non-crystalline SiO₂ carrying 4.1 OH per nm² of surface, C atom (in a molecule with no bond to the surface; bonded to H and 2 C; one of 4 alike) of intact adsorbed benzotriazole, coverage 0.69 per nm² by r2SCAN ΔSCF on r2SCAN+rVV10 geometries (remark: not checked against measurements; one small patch, and a learned potential made the glass; the surface is metastable, as it has a lower form) → core-level C 1s binding-energy shift (relative to C bonded to H and 2 C in gaseous benzotriazole, 1.38 and 1.41 Å from its heavy neighbours) -0.57 eV, initial-state part of the C 1s shift (relative to C bonded to H and 2 C in gaseous benzotriazole, 1.38 and 1.41 Å from its heavy neighbours) 0.21 eV, final-state (screening) part of the C 1s shift (relative to C bonded to H and 2 C in gaseous benzotriazole, 1.38 and 1.41 Å from its heavy neighbours) -0.78 eV